The reaction Hf(NEtMe)4 → C12H31HfN4* + H* (by C-H scission; Hf(NEtMe)4 = tetrakis(ethylmethylamido)hafnium) on NiAl (110), bare (0.92 nm² cell) was studied in r²SCAN+rVV10 (remark: not checked against measurements), where its reaction energy (from the separated reactants to the adsorbed products) equals -1.77 eV.